When CsSrH3 (Pm-3m) is calculated with DFT-r2SCAN, the first-stage gravimetric H2 release capacity is 0.45 %.
When K2Mg3H8 (C2/m) is calculated with DFT-r2SCAN, the first-stage gravimetric H2 release capacity is 1.27 %.
When NaNi4H8 (C2/m) is calculated with DFT-r2SCAN, the first-stage gravimetric H2 release capacity is 0.38 %.
We ran DFT-r2SCAN on alpha-LiAlH4 and found that its first-stage gravimetric H2 release capacity is 5.31 %.